Ba2LiOsO6 (Fm-3m) was studied in r²SCAN, where its density of states N(E) averaged over approximately E<sub>F</sub> ± 0.4 eV equals 0.546 states/eV per atom.
Ca2MnAlO5 (Ima2) was studied in HISS, where its density of states N(E) averaged over approximately E<sub>F</sub> ± 0.4 eV equals 0.000 states/eV per atom and its largest atomic spin magnetic moment equals 3.457 Bohr magnetons.
Within PBEsol, a Si-for-Al substitution (Si<sub>Al</sub>) in cubic RuFeAl<sub>2</sub> (Fm-3m, cubic) (1 of 16 replaced) is found to have a density of states N(E) averaged over approximately E<sub>F</sub> ± 0.4 eV of 0.989 states/eV per atom, a spin polarisation near the Fermi level of -46.64 %, a total magnetic moment per cell of 8.081 Bohr magnetons and a largest atomic spin magnetic moment of 1.386 Bohr magnetons.
hexagonal ZrAgCu (P-6m2, hexagonal) was studied in r²SCAN, where its density of states N(E) averaged over approximately E<sub>F</sub> ± 0.4 eV equals 0.625 states/eV per atom.
Within r2SCAN+D3(BJ), CdO (Fm-3m) (remark: doubtful: the average over energy may be far from the value at the Fermi level itself, and can even change the other way) is found to have a density of states N(E) averaged over approximately E<sub>F</sub> ± 0.4 eV of 0.237 states/eV per atom.
A Eu-for-Ba substitution (Eu<sub>Ba</sub>) in rhombohedral BaSrZn<sub>2</sub> (R3m, rhombohedral) (1 of 7 replaced) was studied in r²SCAN (remark: doubtful: the cells may be in different spin or electronic states, so their differences needn't come from the stated change), where its density of states N(E) averaged over approximately E<sub>F</sub> ± 0.4 eV equals 0.857 states/eV per atom, its spin polarisation near the Fermi level equals 11.06 % and its total magnetic moment per cell equals 7.659 Bohr magnetons.
An Y-for-La substitution (Y<sub>La</sub>) in orthorhombic LaRu<sub>2</sub>AlO<sub>6</sub> (Pmn2<sub>1</sub>, orthorhombic) (1 of 4 replaced) was studied in PBEsol, where its density of states N(E) averaged over approximately E<sub>F</sub> ± 0.4 eV equals 0.614 states/eV per atom.
Cu2Al3 (P-3m1) was studied in HSE12s, where its density of states N(E) averaged over approximately E<sub>F</sub> ± 0.4 eV equals 0.217 states/eV per atom.